Simulation summary

* amorphous gallium zinc oxide (5:1 Ga:Zn) with one O replaced by F, O site originally coordinated by two Ga at 1.84 and 1.86 Å and one Zn at 2.03 Å: HSE06 (relaxed in HSE06) (remark: a learned potential made the glass; not checked against measurements; one site in one model; it settled at another place or with other bonds) Fermi level, counted upwards from the conduction band minimum, at which the ion takes two electrons and parts into a neutral O vacancy and a distant ion (charge +1) -0.14 eV
* amorphous gallium zinc oxide (2:1 Ga:Zn) with one O replaced by F, site: O, original bonds: O–Ga 1.86 Å, O–Ga 1.92 Å, O–Ga 2.02 Å: HSE (remark: a learned potential made the glass; not checked against measurements; one site in one model) Fermi level, counted upwards from the conduction band minimum, at which the ion takes two electrons and parts into a neutral O vacancy and a distant ion (charge +1) 0.30 eV
* fluorine incorporated in place of oxygen in an amorphous oxide of In, Ga and Zn in the atomic ratio 4:1:1, O site with d(O–Ga) = 1.82 Å and d(O–In) = 2.11, 2.17 Å in the defect-free cell: HISS (remark: a learned potential made the glass; not checked against measurements; one site in one model) Fermi level, counted upwards from the conduction band minimum, at which the ion takes two electrons and parts into a neutral O vacancy and a distant ion (charge +1) 0.34 eV
* F on O's site in amorphous In-Ga-Zn oxide (In:Ga:Zn = 1:4:1), at an O site originally bonded to Ga at 1.82 Å, Ga at 1.83 Å, Zn at 2.02 Å: HSE (remark: a learned potential made the glass; not checked against measurements; one site in one model; it settled at another place or with other bonds; includes a lasting rearrangement of the glass) Fermi level, counted upwards from the conduction band minimum, at which the ion takes two electrons and parts into a neutral O vacancy and a distant ion (charge +1) 0.24 eV
* F on O's site in amorphous Ga-Zn oxide (Ga:Zn = 1:2), at an O site originally bonded to Ga at 1.77 Å, Zn at 1.90 Å, Zn at 1.96 Å: HISS (remark: a learned potential made the glass; not checked against measurements; one site in one model) Fermi level, counted upwards from the conduction band minimum, at which the ion takes two electrons and parts into a neutral O vacancy and a distant ion (charge +1) -0.32 eV
* Cl on O's site in amorphous In-Ga-Zn oxide (In:Ga:Zn = 2:1:1), at an O site originally bonded to Ga at 1.83 Å, Ga at 1.84 Å, Zn at 2.03 Å: HSE06 (relaxed in HSE06) (remark: a learned potential made the glass; not checked against measurements; one site in one model) Fermi level, counted upwards from the conduction band minimum, at which the ion takes two electrons and parts into a neutral O vacancy and a distant ion (charge +1) 0.10 eV
* Cl on O's site in amorphous In2O3, at an O site originally bonded to In at 2.12 Å, In at 2.15 Å, In at 2.17 Å, In at 2.47 Å: HISS (remark: a learned potential made the glass; not checked against measurements; one site in one model) Fermi level, counted upwards from the conduction band minimum, at which the ion takes two electrons and parts into a neutral O vacancy and a distant ion (charge +1) 0.25 eV
* fluorine incorporated in place of oxygen in an amorphous oxide of In, Ga and Zn in the atomic ratio 3:2:1, at an O site originally bonded to Ga at 1.88 Å, Zn at 2.15 Å, In at 2.17 Å, Ga at 2.25 Å: HSE (remark: a learned potential made the glass; not checked against measurements; one site in one model) Fermi level, counted upwards from the conduction band minimum, at which the ion takes two electrons and parts into a neutral O vacancy and a distant ion (charge +1) 0.40 eV
* amorphous indium zinc oxide (5:1 In:Zn) with one O replaced by Cl, site: O, original bonds: O–In 2.04 Å, O–In 2.07 Å, O–In 2.11 Å: r²SCAN (remark: a learned potential made the glass; not checked against measurements; one site in one model; it settled at another place or with other bonds) Fermi level, counted upwards from the conduction band minimum, at which the ion takes two electrons and parts into a neutral O vacancy and a distant ion (charge +1) 1.26 eV
* amorphous indium zinc oxide (1:2 In:Zn) with one O replaced by F, fourfold O site in the pristine host, with Zn at 1.99 Å and In at 2.17, 2.19 and 2.35 Å: r²SCAN (remark: a learned potential made the glass; not checked against measurements; one site in one model) Fermi level, counted upwards from the conduction band minimum, at which the ion takes two electrons and parts into a neutral O vacancy and a distant ion (charge +1) 1.41 eV
* Cl on O's site in amorphous In-Ga-Zn oxide (In:Ga:Zn = 1:1:4), mean over sites: HSE06 (relaxed in HSE06) (remark: a learned potential made the glass; not checked against measurements; the sites that gave a value needn't be typical) Fermi level, counted upwards from the conduction band minimum, at which the ion takes two electrons and parts into a neutral O vacancy and a distant ion (charge +1) 0.27 eV
* O-site Cl dopant in a-InGaZnO4, O site originally coordinated by two Ga at 1.89 and 1.89 Å and one In at 2.20 Å: HSE06 (relaxed in HSE06) (remark: a learned potential made the glass; not checked against measurements; one site in one model) Fermi level, counted upwards from the conduction band minimum, at which the ion takes two electrons and parts into a neutral O vacancy and a distant ion (charge +1) 0.19 eV
* amorphous indium gallium oxide (3:1 In:Ga) with one O replaced by F, fourfold O site in the pristine host, with Ga at 1.95 Å and In at 2.14, 2.26 and 2.45 Å: HISS (remark: a learned potential made the glass; not checked against measurements; one site in one model; includes a lasting rearrangement of the glass) Fermi level, counted upwards from the conduction band minimum, at which the ion takes two electrons and parts into a neutral O vacancy and a distant ion (charge +1) 0.74 eV
* fluorine incorporated in place of oxygen in an amorphous oxide of In, Ga and Zn in the atomic ratio 3:1:2, at the oxygen site with four indium nearest neighbours at 2.08, 2.16, 2.20 and 2.28 Å prior to defect formation: HSE (remark: a learned potential made the glass; not checked against measurements; one site in one model) Fermi level, counted upwards from the conduction band minimum, at which the ion takes two electrons and parts into a neutral O vacancy and a distant ion (charge +1) 0.47 eV
* chlorine incorporated in place of oxygen in an amorphous oxide of In, Ga and Zn in the atomic ratio 4:2:3, O site originally coordinated by two Ga at 1.89 and 1.92 Å and two In at 2.29 and 2.30 Å: DD-PBE0 (remark: a learned potential made the glass; not checked against measurements; one site in one model; may include the glass's own relaxation) Fermi level, counted upwards from the conduction band minimum, at which the ion takes two electrons and parts into a neutral O vacancy and a distant ion (charge +1) 0.17 eV
* fluorine incorporated in place of oxygen in an amorphous oxide of In, Ga and Zn in the atomic ratio 5:1:3, O site coordinated by one Ga (1.92 Å), one Zn (2.14 Å) and two In (2.26, 2.28 Å) in the pristine host: r²SCAN (remark: a learned potential made the glass; not checked against measurements; one site in one model) Fermi level, counted upwards from the conduction band minimum, at which the ion takes two electrons and parts into a neutral O vacancy and a distant ion (charge +1) 0.96 eV
* amorphous indium gallium oxide (1:5 In:Ga) with one O replaced by F, site: O, original bonds: O–Ga 1.84 Å, O–Ga 1.84 Å, O–Ga 1.92 Å: HISS (remark: a learned potential made the glass; not checked against measurements; one site in one model; it settled at another place or with other bonds; includes a lasting rearrangement of the glass) Fermi level, counted upwards from the conduction band minimum, at which the ion takes two electrons and parts into a neutral O vacancy and a distant ion (charge +1) 0.09 eV
* amorphous gallium zinc oxide (1:5 Ga:Zn) with one O replaced by F, O site originally coordinated by two Ga at 1.80 and 1.82 Å and one Zn at 1.96 Å: HSE (remark: a learned potential made the glass; not checked against measurements; one site in one model; includes a lasting rearrangement of the glass) Fermi level, counted upwards from the conduction band minimum, at which the ion takes two electrons and parts into a neutral O vacancy and a distant ion (charge +1) 0.39 eV
* F on O's site in amorphous Ga2O3, at an O site originally bonded to Ga at 1.85 Å, Ga at 1.85 Å, Ga at 1.96 Å: HSE06 (relaxed in HSE06) (remark: a learned potential made the glass; not checked against measurements; one site in one model) Fermi level, counted upwards from the conduction band minimum, at which the ion takes two electrons and parts into a neutral O vacancy and a distant ion (charge +1) -0.04 eV
* amorphous indium gallium oxide (2:1 In:Ga) with one O replaced by F, O site with d(O–Ga) = 1.83 Å and d(O–In) = 2.03, 2.11 Å in the defect-free cell: r²SCAN (remark: a learned potential made the glass; not checked against measurements; one site in one model) Fermi level, counted upwards from the conduction band minimum, at which the ion takes two electrons and parts into a neutral O vacancy and a distant ion (charge +1) 0.99 eV
* amorphous indium gallium oxide (1:1 In:Ga) with one O replaced by Cl, O site originally coordinated by two Ga at 1.84 and 1.86 Å and one In at 2.08 Å: DD-PBE0 (remark: a learned potential made the glass; not checked against measurements; one site in one model; a lower form exists; includes a lasting rearrangement of the glass) Fermi level, counted upwards from the conduction band minimum, at which the ion takes two electrons and parts into a neutral O vacancy and a distant ion (charge +1) 0.13 eV
* amorphous indium zinc oxide (1:3 In:Zn) with one O replaced by F, at the oxygen site with four zinc nearest neighbours at 1.92, 1.96, 1.99 and 2.02 Å prior to defect formation: DD-PBE0 (remark: a learned potential made the glass; not checked against measurements; one site in one model; includes a lasting rearrangement of the glass) Fermi level, counted upwards from the conduction band minimum, at which the ion takes two electrons and parts into a neutral O vacancy and a distant ion (charge +1) 0.61 eV
* fluorine incorporated in place of oxygen in an amorphous oxide of In, Ga and Zn in the atomic ratio 1:1:2, O site originally coordinated by two Ga at 1.86 and 1.88 Å and one Zn at 1.99 Å: HSE06 (relaxed in HSE06) (remark: a learned potential made the glass; not checked against measurements; one site in one model) Fermi level, counted upwards from the conduction band minimum, at which the ion takes two electrons and parts into a neutral O vacancy and a distant ion (charge +1) 0.57 eV
* amorphous gallium zinc oxide (1:1 Ga:Zn) with one O replaced by F, fourfold O site in the pristine host, with Ga at 1.91 Å and Zn at 1.98, 2.00 and 2.02 Å: DD-PBE0 (remark: a learned potential made the glass; not checked against measurements; one site in one model) Fermi level, counted upwards from the conduction band minimum, at which the ion takes two electrons and parts into a neutral O vacancy and a distant ion (charge +1) 0.27 eV